Task: estimate the DFT (PBEsol) result for the (10-10) face of InSbSe2 [R-3m, rhombohedral] (9.6 Å thin film).
Answer: mean distance to the nearest neighbour 2.743 Å, distance between the film's outermost nuclei 8.567 Å and shortest distance between two atoms 2.617 Å

Q: What does DFT-LDA give for MgMn2Cl6 [C2/m, monoclinic] (remark: not the ground state)?
A: The largest spin moment on one atom is 4.781 μB.